Simulation summary

Crystal  Symmetry  System  Theory  Remark  B0 [GPa]
MgCuInTe3  Cm  -  HSE06  -  42
CdSc2SnO6  R3  on the lattice of MgSc2SnO6  r²SCAN  -  232
AlMo  C2/m  -  PET-OMAD-S (machine-learned potential)  -  171
Co4FeNi8  C2/m, #12  -  MEAM (force field)  -  197
Eu2Au4GaGe3  P-4m2  -  MACE-MPA-0 (machine-learned potential)  -  77
Ba6N6ORe2  R-3, #148  -  PBEsol  -  61
CCoY  P42/mmc, #131  -  HSE12s  doubtful  123
Hf5Ru3  P4/mmm, #123  using the Ti5Ru3 cell parameters  PBEsol  -  347